First-principles data

| crystal | space group | theory | result |
|---|---|---|---|
| HfSiSn2O8 | Immm | PBE | mass per unit volume 6.880 g/cm3; average nearest-neighbour interatomic distance 1.928 Å; unit-cell parameter a 6.206 Å; b-axis length 6.617 Å; c 6.724 Å; mean nearest-neighbour (NN) distance of hafnium for a coordination number of 6 2.082 Å |
| MgGeAsP | I212121 | PBE | mass per unit volume 3.507 g/cm3; average nearest-neighbour interatomic distance 2.444 Å; unit-cell parameter a 5.858 Å; b-axis length 5.950 Å; c 11.02 Å; mean nearest-neighbour (NN) distance of phosphorus for a coordination number of 4 2.470 Å |
| Al5GaN4P2 | P31m | PBEsol | mass per unit volume 3.324 g/cm3; average nearest-neighbour interatomic distance 1.972 Å; unit-cell parameter a 5.837 Å; c 5.463 Å; mean nearest-neighbour (NN) distance of phosphorus for a coordination number of 4 2.278 Å |
| Mg2Cd2HgTe3Se2 | C2 | r2SCAN | mass per unit volume 5.279 g/cm3; average nearest-neighbour interatomic distance 2.670 Å; unit-cell parameter a 14.15 Å; b-axis length 6.341 Å; c 10.02 Å; conventional-cell β 134.8 deg |
| orthorhombic BaSrZr₂O₆ | Imm2 | PBEsol | mass per unit volume 5.871 g/cm3; average nearest-neighbour interatomic distance 2.195 Å; unit-cell parameter a 5.867 Å; b-axis length 8.252 Å; c 5.882 Å; mean nearest-neighbour (NN) distance of strontium for a coordination number of 5 2.631 Å |
| hexagonal Al₅BN₆ | P6̄2m | rVV10 | mass per unit volume 2.611 g/cm3; average nearest-neighbour interatomic distance 1.702 Å; unit-cell parameter a 5.277 Å; c 6.058 Å; mean nearest-neighbour (NN) distance of boron for a coordination number of 3 1.524 Å; mean nearest-neighbour (NN) distance of aluminum for a coordination number of 3 1.811 Å |
| orthorhombic In₂GaAlAs₄ | Pmm2 | LDA | mass per unit volume 5.249 g/cm3; average nearest-neighbour interatomic distance 2.490 Å; unit-cell parameter a 4.121 Å; b-axis length 8.243 Å; c 5.830 Å; mean nearest-neighbour (NN) distance of arsenic for a coordination number of 4 2.526 Å |
| hexagonal Ga₂SSe | P6̄m2 | PBE+D3(BJ) | mass per unit volume 4.524 g/cm3; average nearest-neighbour interatomic distance 2.407 Å; unit-cell parameter a 3.684 Å; c 15.64 Å; mean nearest-neighbour (NN) distance of sulfur for a coordination number of 3 2.369 Å |